| compound | symmetry | system | functional | remark | result |
|---|---|---|---|---|---|
| 4Hc-TaSe2 | #186 | point defect Cd_{Ta} (site 1 of 2), 1 in 12 | BEEF-vdW | doubtful: it includes the strain energy of another functional's geometry | energy of substitution 2.91 eV |
| Mn2GeS4 | #227 | neutral point defect Ge_{Mn}, 28-atom cell | HSE12s | - | total spin magnetic moment of the cell 34.76 μB; largest on-site spin moment 4.577 μB |
| Ga2Al3PAs4(100) slab | #44 | 8.0 Å film | DFT (r2SCAN) | - | electron affinity 4.07 eV |
| HfZr2N(11-20) slab | #166 | 6.4 Å film | DFT (PBEsol) | - | surface energy γ 2.11 J/m² |